With r²SCAN+rVV10, we obtain for the etch step Cl(g) → Cl (on the site's own Si), with the surface's Ge-Si parted (the first reaction of Cl• near the Si-Si back bond of (*Ge)(*Si)SiCl2; once the site has reacted with 1 Cl2; Ge in place of one of the site's Si neighbours) on Si(100)-2×1 with the dangling bond of every dimer atom saturated by one Cl (1.18 nm² cell) (remark: includes the strain of a crowded layer) a length of the new silicon–chlorine bond in the reaction product of 2.05 Å. With r²SCAN+rVV10, we obtain for the etch step (*O)3SiF + Cl2(g) → (*O)2SiClF + *OCl (Cl2 breaking the Si-O back bond) on hydroxylated α-cristobalite SiO2(101) (4.9 OH/nm², single silanols) (1.63 nm² cell) a length of the new silicon–chlorine bond in the reaction product of 2.02 Å and a length of the new oxygen–chlorine bond in the reaction product of 1.70 Å.